- (OH + H)/Si₀.₅Ge₀.₅(100) (Si–OH and Ge–H on each dimer, alternate sides of the row), Zn atom (in C2H5Zn; bonded to C, and to O and Ge of the surface) of reacted ZnEt2 (split into C2H5Zn (on Ge and O) and C2H5 (on Si)), surface coverage 0.82 nm⁻²: r²SCAN+rVV10 (remark: one random arrangement of the alloy; other products may be lower) bond length Zn-C 1.95 Å, bond length Zn-O (to the surface) 2.22 Å, bond length Zn-Ge (to the surface) 2.34 Å, height above the adsorbate-free surface's top heavy atom 0.7 Å